Within HISS, the (101) surface of La2Y4Sn3O2 in I4/mmm (13.7 Å film) is found to have a work function φ of 2.7 eV.
Within BLYP, Li_Ir in A15 V3Ir (1 out of 8) (remark: doubtful: it includes the strain energy of another functional's geometry) is found to have an energy of substitution of 3.4 eV.
Within HSEsol, Sc5GaN6(010) in No. 12 (film thickness 4.7 Å) is found to have a CBM depth below vacuum of 3.1 eV.
Within vdW-DF-cx, Ba2In(100) in No. 62 (film thickness 15.7 Å) (remark: doubtful: it includes the strain energy of another functional's geometry) is found to have a surface energy of 0.8 J m-2.
Within HSE06, the (10-10) surface of Mg4Pt2PdAu in R-3m (6.5 Å film) is found to have a work function φ of 3.9 eV.
The (11-20) surface of NaTl2CrCl6 in P-3m1 (13.8 Å film) was studied in r2SCAN, where its total magnetic moment per atom equals 0.3 μB per atom.
Hf4Zr3N8 in No. 12 was studied in HSE06, where its D(E) averaged from about 0.4 eV below to about 0.4 eV above E_F equals 0.168 states/eV per atom.
Within r2SCAN, tantalum monocarbide in No. 139 (at a (001) biaxial strain of -1.6%) is found to have a D(E) averaged from about 0.4 eV below to about 0.4 eV above E_F of 0.286 states/eV per atom.